DFT results

When monoclinic ordered ZnSe0.5Te0.5 (P2, no. 3) is calculated with PBE+D3(BJ), the mean electron effective mass is 0.06 m_e.
When Mg4ZnO5 (I4/m) is calculated with GGA-PBEsol, the formation energy is -2.54 eV/atom.
We ran r2SCAN meta-GGA on a (110)-oriented bcc Li surface (14.6 Å thin film) and found that its surface energy is 0.50 J/m2.
We ran GGA-PBEsol on a (110)-oriented tetragonal AlCoFeNi surface (P4mm, no. 99) (4.1 Å thin film) and found that its mean distance to the nearest neighbour is 2.352 Å, its distance between the film's outermost nuclei is 2.474 Å and its shortest distance between two atoms is 2.285 Å.